{"formula": "Ti2SrPbO6", "sg": "P4mm", "xc": "GW (G₀W₀@PBE)", "theoretical min. direct gap [eV]": 3.944}